Computed values

| formula | symmetry | case | method | result |
|---|---|---|---|---|
| SiGe | P3m1 | In(Si) defect, substitution level 1/18 | revTPSS | theoretical E_gap (HOMO-LUMO) 0.000 eV |
| M'-YTaO4 | P2/c | P substituting for O (4-fold site), 6.25% P | HSE06@PBE | theoretical E_gap (HOMO-LUMO) 1.625 eV; maximum spin magnetic moment on a single atom 0.206 Bohr magnetons |